Computed values

TaPd (P4/nmm) | LDA+SOC | bulk modulus K: 241 GPa
MgS₂Sc₂Se₂ (C2) | r²SCAN | bulk modulus K: 28 GPa
Ag₂GeHgS₂Se₂ (Fmm2) | PBEsol | bulk modulus K: 60 GPa
Br₆InSc (Fm3̄m) | PBEsol | bulk modulus K: 35 GPa
RbKMgSnTe4 (P4222) | MACE-MPA-0 (machine-learned potential) | bulk modulus K: 18 GPa
AsSe₅Zr₄ (C2/m) | PBEsol | bulk modulus K: 66 GPa
Au₂InSb (P1̄) | MACE-MPA-0 (machine-learned potential) | bulk modulus K: 68 GPa
LiMnBi (P4/nmm) | MACE-MPA-0 (machine-learned potential) (remark: not the ground state) | bulk modulus K: 25 GPa
Cu₂MgSiTe₄ (Amm2) | SevenNet-l3i5 (machine-learned potential) | bulk modulus K: 41 GPa
IrPtSi2 (Pmc21) | r²SCAN | bulk modulus K: 213 GPa
FeMn₃Pt₄ (I4/mmm), at the lattice parameters of Ni₄Mn₃Fe | PBEsol | bulk modulus K: 488 GPa
CaCoIn (Pnma) | PBEsol | bulk modulus K: 69 GPa
Ir₅Sc₄Y (P4/mmm) | PBEsol | bulk modulus K: 175 GPa
Fe6Si (R-3m) | MACE-MPA-0 (machine-learned potential) | bulk modulus K: 184 GPa
GeO₈SiSn₂ (I4̄m2) | r²SCAN | bulk modulus K: 214 GPa
SrSnV2O8 (P-3m1) | PET-MAD-S 1.6+D3(BJ) (machine-learned potential) | bulk modulus K: 76 GPa
La2AsTe (Cmme) | r²SCAN | bulk modulus K: 63 GPa
BaZn3Si (P4/nmm) | SevenNet-0 (machine-learned potential) (remark: doubtful: it relaxed to a cell whose proportions differ from the given one's by over 8%) | bulk modulus K: 40 GPa
CoMoNbTi (Imm2) | PBEsol | bulk modulus K: 202 GPa
Fe₅MnNi₂ (P4₂/mmc) | PET-OMat-S (machine-learned potential) | bulk modulus K: 139 GPa
FeHf₂PtSb₂ (I4̄2d) | MACE-MPA-0 (machine-learned potential) | bulk modulus K: 139 GPa
Hg₃STe₂ (P1) | MACE-MPA-0 (machine-learned potential) | bulk modulus K: 14 GPa
SrCuAs (I41md) | PBEsol | bulk modulus K: 66 GPa
Co₃FeNi₁₂ (P4/mmm) | MACE-MPA-0 (machine-learned potential) | bulk modulus K: 218 GPa